{"compound": "tetragonal BeZnGe2N4", "space_group": "No. 82", "method": "PBEsol", "remark": "without LO-TO splitting", "highest zone-center phonon frequency [cm-1]": 746}
{"compound": "AgIn2PS2", "space_group": "I-4m2", "method": "LDA", "volume [Å³/atom]": 24.0}